Q: What does r2SCAN give for boron hopping between interstitial positions in Ni2Si (space group No. 62) (at the highest-energy transition state for diffusion along [010], B coordinated by 4 Ni and 2 Si)?
A: The lower local-mode energy ħω_⊥ of boron transverse to the path (frozen host) is 77 meV and the higher vibrational energy ħω of B perpendicular to the migration path (host atoms fixed) is 101 meV.